OOH adsorbed on the (111) surface of Ir precovered with 2.5 Me-amd per nm², 1.61 nm² cell, Me-amd: N,N'-dimethylacetamidinate
functional: rev-vdW-DF2
remark: an adsorbed state may be short-lived
minimum adsorbate–surface O–Ir distance: 1.99 Å
intramolecular O–O bond length of the adsorbed species: 1.47 Å
length of the O–H bond in the adsorbed state: 1.00 Å